Within HSE06, a (100)-oriented surface of iridium monoboride (IrB) (P4/nmm) (17.1 Å film) is found to have a workfunction of 5.00 eV.
A (100)-oriented surface of KTlSe2 (I4/mcm) (12.0 Å film) was studied in LDA, where its EA equals 4.49 eV.